{"formula": "Cl diffusion along the Σ13 (320)[001] symmetric tilt grain boundary in fcc Cu", "xc": "DFT (PBEsol)", "remark": "the same calculation in r2SCAN missed its lab check", "Q along [001] (formation + migration) [eV]": 1.18, "Q along [2-30] (formation + migration) [eV]": 1.51}